Calculated properties

[transition-state theory on ωB97M-V//r2SCAN+rVV10] amorphous HfO2 with 6.7 OH per nm², reaction O-H* + Y(MeCp)3 → O-Y(MeCp)2* + MeCpH (Y(MeCp)3 = tris(methylcyclopentadienyl)yttrium) at a full inhibitor layer of aniline (bound by aniline + OH* → C6H6N* + H2O; 4.2 per nm²), less one molecule per cell,, 1.19 nm² cell, gas at 10 Pa (remark: not checked against measurements; a surface atom is drawn up, over an unknown barrier; an unconfirmed saddle; one patch of a glass that a learned potential made; with estimated vibrations): log10 of the rate constant of the reaction from the adsorbed state in s⁻¹ (250 °C) = -12.3
[transition-state theory on rev-vdW-DF2//r2SCAN+rVV10] bare Ru(0001) surface, reaction C7H15F3NSi* → CH2* + C6H13F3NSi* at a full inhibitor layer of (dimethylamino)dimethyl(3,3,3-trifluoropropyl)silane (bound by SiMe2(C2H4CF3)(NMe2) → SiC7H15NF3* + ½ H2; 1.9 per nm²), A = 1.57 nm² per cell (remark: r2SCAN+rVV10 missed its lab check on layers' densities and losses; faster ways of decomposing weren't searched; the product can fall back, so it assumes a further step that takes 1 s; the products may lie far above their lowest places; with estimated vibrations): log10 of the net rate per site in s⁻¹, ignoring competing reactions (150 °C) = 4.1, log10 of the net rate per site in s⁻¹, ignoring competing reactions (250 °C) = 3.1, log10 of the net rate per site in s⁻¹, ignoring competing reactions (350 °C) = 2.5, log10 of the net rate per site in s⁻¹, ignoring competing reactions (450 °C) = 2.0
[transition-state theory on optB88-vdW//r2SCAN+rVV10] bare W(110) surface, MoO2Cl2 adsorbed on a full inhibitor layer of ethanol (bound by EtOH → C2H5O* + ½ H2; 6.7 per nm²), less one molecule per cell,, 1.48 nm² surface unit cell, gas-phase pressure of 10 Pa (remark: not checked against measurements; it binds more strongly between the inhibitors; the adsorbed precursor is ionized, so this holds only at about one per cell; the reference layer relaxed to a lower form; with estimated vibrations): log10 of the equilibrium fractional coverage by the intact molecule, ignoring reactions (400 °C) = -6.9
[transition-state theory on r2SCAN+rVV10] methylated a-SiO2 slab modeling SiOCH, bearing 2.8 Si-CH3 groups and 1.4 OH groups per nm², reaction [C7H17NO2Si]H* + Ru(EtCp)2 → [C7H17NO2Si]Ru(EtCp)* + EtCpH (Ru(EtCp)2 = bis(ethylcyclopentadienyl)ruthenium) at a full inhibitor layer of (3-aminopropyl)triethoxysilane (bound by APTES + H* → SiC7H18NO2* + C2H6O; 0.7 per nm²), 1.45 nm² surface unit cell, gas-phase pressure of 10 Pa (remark: not checked against measurements; one patch of a glass that a learned potential made; the separated products may be too high; the slab may have a lower form; with estimated vibrations): Arrhenius activation energy of desorption of the gaseous product (250 °C) = 0.92 eV, log10 of the prefactor of desorption of the gaseous product in s⁻¹ (250 °C) = 19.2, log10 of the rate constant of desorption of the gaseous product in s⁻¹ (250 °C) = 10.4
[r2SCAN+rVV10] clean TiN(100), reaction [C4H9S]* + Si2Cl6 → Cl* + [C4H9S]Si(SiCl3)Cl2 at a full inhibitor layer of butanethiol (bound by BuSH → C4H9S* + ½ H2; 5.6 per nm²), A = 1.78 nm² per cell (remark: not checked against measurements; the reference layer relaxed to a lower form; the top may be a constrained point on the way into the layer): transition-state energy (relative to the separated reactants) = 3.11 eV
[transition-state theory on HSE06-D3(BJ)//r2SCAN+rVV10] wurtzite-type CoO(0001) surface with a bridging OH coverage of 5.7 nm⁻² (model of the native oxide of Co), reaction O-H* + MoO2Cl2 → O-MoO2Cl* + HCl at a full inhibitor layer of 3-hexyne (bound by hexyne + H* → C6H11*; 2.8 per nm²), 1.40 nm² surface unit cell, gas-phase pressure of 10 Pa (remark: not checked against measurements; a higher saddle may lie on the way; an unconfirmed saddle; the separated products may be too high; with estimated vibrations): log10 of the net rate per site in s⁻¹, ignoring competing reactions (250 °C) = -7.8, log10 of the net rate per site in s⁻¹, ignoring competing reactions (400 °C) = -6.2, log10 of the net rate per site in s⁻¹, ignoring competing reactions (550 °C) = -5.2
[transition-state theory on optB88-vdW//r2SCAN+rVV10] bare Cu(111), bis(ethylcyclopentadienyl)ruthenium adsorbed on a full inhibitor layer of imidazole (bound by imidazole → C3H3N2* + ½ H2; 6.1 per nm²), 1.48 nm² cell, gas at 10 Pa (remark: not checked against measurements; with estimated vibrations): log10 of the equilibrium fractional coverage by the intact molecule, ignoring reactions (250 °C) = -7.1
[HSE06-D3(BJ)//r2SCAN+rVV10] a-Si3N4 with 4.3 NH2/nm² and 4.3 NH/nm², reaction Ir(MeCp)(chd) → Ir(MeCp)* + chd (Ir(MeCp)(chd) = (1,3-cyclohexadiene)(methylcyclopentadienyl)iridium), A = 1.16 nm² per cell (remark: not checked against measurements; its edge-sharing tetrahedra may be unusually reactive; one patch of a glass that a learned potential made; the slab has a lower form): reaction energy (from the separated reactants to the adsorbed products) = 1.56 eV, reaction energy (from the separated reactants to the separated products) = 2.05 eV, desorption energy of the gaseous product = 0.49 eV